amorphous indium-zinc oxide (1:2 In:Zn), Zn atom (bonded to 3 O; to 4 O without the defect; 1.66 Å from the defect) at an O vacancy with one H 2.6 Å away (charge -1; as H on metal; the missing O was bonded to 2 In and 1 Zn; the metals nearest to the vacant site are Zn at 1.7 Å, In at 1.7 Å, In at 1.9 Å, In at 3.2 Å and Zn at 3.7 Å) by LAK on r²SCAN geometries (remark: such values missed their lab check; a learned potential made the glass; metals trap two of the electrons, and in HSE06 such forms are almost never as stable as charge +1) => quadrupole coupling C_Q of ⁶⁷Zn -9.4 MHz
amorphous gallium-zinc oxide (1:1 Ga:Zn), Zn atom (bonded to 4 O; 3.63 Å from the defect) at an O vacancy holding two H (charge 0; as two H on metals; the missing O was bonded to 2 Ga and 1 Zn; nearest metals Ga at 1.7 Å, Ga at 2.9 Å, Ga at 3.1 Å, Zn at 3.6 Å and Ga at 3.7 Å) by LAK on r²SCAN geometries (remark: such values missed their lab check; a learned potential made the glass; includes a lasting rearrangement of the glass) => quadrupole coupling C_Q of ⁶⁷Zn 23.7 MHz
amorphous indium-zinc oxide (1:5 In:Zn), Zn atom (bonded to 4 O at 1.92 to 2.00 Å) (the 2nd highest in coupling of 3 such), quenched, defect-free, sample ID 6 by r²SCAN with semicore states (remark: such values missed their lab check; a learned potential made the glass) => quadrupole coupling C_Q of ⁶⁷Zn -13.1 MHz
amorphous gallium-zinc oxide (1:5 Ga:Zn), Zn atom (bonded to 4 O at 1.92 to 2.05 Å), quenched, defect-free, sample ID 3 by r²SCAN with semicore states (remark: such values missed their lab check; a learned potential made the glass) => quadrupole coupling C_Q of ⁶⁷Zn -19.1 MHz
In-Ga-Zn oxide (amorphous, 1:3:6 metal atomic ratio), Zn atom (bonded to 4 O at 1.86 to 2.21 Å), quenched, defect-free, sample ID 7 by LAK on r²SCAN geometries (remark: such values missed their lab check; a learned potential made the glass) => quadrupole coupling C_Q of ⁶⁷Zn 33.8 MHz
amorphous indium-zinc oxide (1:3 In:Zn), Zn atom (bonded to 4 O; 3.17 Å from the defect) at interstitial H (charge +1; as a hydroxyl; nearest metals Zn at 2.4 Å, Zn at 2.5 Å, In at 2.6 Å, In at 2.9 Å and Zn at 2.9 Å) by HSE06 on r²SCAN geometries (remark: such values missed their lab check; a learned potential made the glass; includes a lasting rearrangement of the glass) => quadrupole coupling C_Q of ⁶⁷Zn -9.8 MHz
In-Ga-Zn oxide (amorphous, 2:1:3 metal atomic ratio), Zn atom (bonded to 4 O; 3.94 Å from the defect) at an O vacancy holding one H (charge -1; as H on metal; the missing O was bonded to 2 In and 2 Zn; nearest metals Zn at 1.7 Å, In at 1.8 Å, Zn at 2.0 Å, In at 2.4 Å and In at 3.5 Å) by HSE06 on r²SCAN geometries (remark: such values missed their lab check; a learned potential made the glass; it may ionize in a larger cell; metals trap two of the electrons, and in HSE06 such forms are almost never as stable as charge +1) => quadrupole coupling C_Q of ⁶⁷Zn -20.5 MHz
amorphous In-Zn oxide (In:Zn = 2:1), Zn atom (bonded to 4 O; to 5 O without the defect; 3.70 Å from the defect) at an O vacancy holding two H (charge +2; as one H on metal and a hydroxyl; the missing O was bonded to 4 In; nearest metals In at 2.1 Å, In at 2.3 Å, In at 2.3 Å, In at 2.7 Å and Zn at 3.7 Å) by HSE06 on r²SCAN geometries (remark: such values missed their lab check; a learned potential made the glass) => quadrupole coupling C_Q of ⁶⁷Zn 33.6 MHz
amorphous gallium-zinc oxide (1:2 Ga:Zn), Zn atom (bonded to 5 O; 3.76 Å from the defect) at an O vacancy holding one H (charge -1; as H on metal; the missing O was bonded to 1 Ga and 3 Zn; nearest metals Zn at 1.8 Å, Zn at 1.9 Å, Ga at 2.3 Å, Zn at 2.4 Å and Zn at 3.3 Å) by HSE06 on r²SCAN geometries (remark: such values missed their lab check; a learned potential made the glass; metals trap two of the electrons, and in HSE06 such forms are almost never as stable as charge +1; includes a lasting rearrangement of the glass) => quadrupole coupling C_Q of ⁶⁷Zn -12.5 MHz
amorphous indium-zinc oxide (1:1 In:Zn), Zn atom (bonded to 3 O; to 4 O without the defect; 2.56 Å from the defect) at interstitial H (charge +1; as a hydroxyl; nearest metals In at 2.6 Å, Zn at 2.6 Å, In at 2.6 Å, In at 2.7 Å and In at 3.2 Å) by LAK on r²SCAN geometries (remark: such values missed their lab check; a learned potential made the glass) => quadrupole coupling C_Q of ⁶⁷Zn 58.0 MHz